Computed values

Si3CSn2 (Imm2)
functional: PET-OMAD-S (machine-learned potential)
shear modulus (Hill average): 30.50 GPa
Young's modulus (Hill average): 81.74 GPa
Poisson's ratio (Hill average): 0.340
Vickers hardness (empirical estimate): 4.605 GPa
longitudinal speed of sound in a polycrystal: 5.267 km/s
transverse speed of sound in a polycrystal: 2.592 km/s